{"formula": "CsSrFe₃O₆", "sg": "P2₁, #4", "xc": "r²SCAN+U", "calculated least direct gap [eV]": 3.13}
{"formula": "Fe3MoO6", "sg": "R3", "xc": "r²SCAN+U", "formation energy [eV/atom]": -1.74}
{"formula": "Cu₃WO₅", "sg": "C2/m, #12", "xc": "r²SCAN+U", "volume [Å³/atom]": 13.7}
{"formula": "ScIn₅Al₆O₁₈", "sg": "Pmc2₁, #26", "xc": "HSE", "density [g/cm³]": 6.13, "energy above competing phases [meV/atom]": 54}
{"formula": "Zn₂HfGeO₆", "sg": "C2/m, #12", "xc": "HSE", "calculated band gap [eV]": 3.85}
{"formula": "CaAu₃BiF₂", "sg": "P4/nmm, #129", "xc": "r²SCAN", "density [g/cm³]": 10.77, "energy above competing phases [meV/atom]": 292, "cohesive energy [eV/atom]": 3.87, "states at Fermi level [per eV per atom]": 0.24}
{"formula": "wurtzite magnesium selenide(101̄0) surface", "sg": "P6₃mc, #186", "xc": "r²SCAN", "surface energy [J/m2]": 0.50}
{"formula": "MnTe2", "sg": "P-3m1", "xc": "r²SCAN+rVV10", "formation energy [eV/atom]": -0.41, "experiment": "MnTe2 (Pa-3): formation enthalpy = -125.6 kJ/mol"}
{"formula": "In₂CrTe₆", "sg": "C2/c, #15", "xc": "r²SCAN+rVV10", "largest atomic moment [μB]": 3.18, "magnetisation [T]": 0.00, "lead of parallel spins over the best other order [meV per magnetic atom]": -2}
{"formula": "In2WO7", "sg": "C2/c", "xc": "r²SCAN+rVV10", "volume [Å³/atom]": 12.8}
{"formula": "Mn₃Pd(111) surface", "sg": "Immm, #71", "xc": "r²SCAN", "work function [eV]": 4.46}
{"formula": "FeIn₂SiSe₆", "sg": "P1̄, #2", "xc": "r²SCAN+rVV10", "largest atomic moment [μB]": 3.26, "magnetisation [T]": 0.00, "lead of parallel spins over the best other order [meV per magnetic atom]": -16}
{"formula": "Ti2MnFeRuCu", "sg": "P4mm", "xc": "r²SCAN", "formation energy [eV/atom]": -0.34}
{"formula": "CuSc3O6", "sg": "P-1", "xc": "r²SCAN", "largest atomic moment [μB]": 0.08, "magnetisation [T]": 0.00, "lead of parallel spins over the best other order [meV per magnetic atom]": 2}
{"formula": "Co₂ZrO₄", "sg": "I4₁/a, #88", "xc": "HSE", "calculated band gap [eV]": 2.71}
{"formula": "ZnNi₂GeO₅", "sg": "C2/c, #15", "xc": "r²SCAN+U", "formation energy [eV/atom]": -1.57}
{"formula": "Lu₂Mn₃Ru", "sg": "P6₃/mmc, #194", "xc": "r²SCAN", "magnetic moment [μB/atom]": 0.00}
{"formula": "Cs₂CuFeCl₆", "sg": "I4/mmm, #139", "xc": "r²SCAN+U+rVV10", "largest atomic moment [μB]": 3.51, "magnetisation [T]": 0.14, "lead of parallel spins over the best other order [meV per magnetic atom]": 2}
{"formula": "Ba3La2Sb4", "sg": "P21/c", "xc": "r²SCAN", "density [g/cm³]": 5.65, "energy above competing phases [meV/atom]": 28, "cohesive energy [eV/atom]": 4.08}
{"formula": "Ti₂V₃N₅", "sg": "C2/m, #12", "xc": "r²SCAN", "magnetic moment [μB/atom]": 0.00}
{"formula": "Na₂NbSe₃", "sg": "P6₃/mcm, #193", "xc": "r²SCAN+rVV10", "volume [Å³/atom]": 22.8}
{"formula": "GeWTe3", "sg": "P-1", "xc": "r²SCAN+rVV10", "density [g/cm³]": 7.83, "energy above competing phases [meV/atom]": 31, "cohesive energy [eV/atom]": 4.06, "states at Fermi level [per eV per atom]": 0.15}
{"formula": "Cu2MnSnO4", "sg": "P2/m", "case": "start: HSE06", "xc": "G₀W₀@HSE06", "band gap by G0W0 from HSE06 [eV]": 2.43, "least direct gap within one spin by G0W0 from HSE06 [eV]": 2.56, "splitting of the conduction edge between the spins by G0W0 from HSE06 [eV]": 0.00, "splitting of the valence edge between the spins by G0W0 from HSE06 [eV]": 0.00}
{"formula": "Fe₃(PO₄)(OH)₆·3H₂O", "sg": "R3m, #160", "xc": "HSE06+D3", "formation energy [eV/atom]": -1.41}
{"formula": "Ti₆Ge", "sg": "C2/m, #12", "case": "spin-paired calculation", "xc": "r²SCAN", "calculated band gap [eV]": 0.00}
{"formula": "La4BiSbO10", "sg": "Pnma", "case": "no spin", "xc": "r²SCAN+rVV10", "formation energy [eV/atom]": -3.00}
{"formula": "Sr₂NiGa₅Si", "sg": "Cmcm, #63", "xc": "r²SCAN", "density [g/cm³]": 5.61, "energy above competing phases [meV/atom]": 43, "cohesive energy [eV/atom]": 3.51, "states at Fermi level [per eV per atom]": 0.39}
{"formula": "PdScTe₃", "sg": "Cm, #8", "xc": "r²SCAN+rVV10", "volume [Å³/atom]": 26.6}
{"formula": "CuCdO₂", "sg": "C2/c, #15", "xc": "r²SCAN+U", "magnetic moment [μB/atom]": 0.00}
{"formula": "YZrIrO6", "sg": "Cc", "xc": "r²SCAN", "density [g/cm³]": 7.21, "energy above competing phases [meV/atom]": 81, "cohesive energy [eV/atom]": 6.36, "states at Fermi level [per eV per atom]": 0.15}
{"formula": "Ru₂WReO₈(010) surface", "sg": "Pnn2, #34", "xc": "r²SCAN", "surface energy [J/m2]": 1.65}
{"formula": "cubic SrF2", "sg": "Fm-3m", "xc": "HSE", "calculated least direct gap [eV]": 9.19}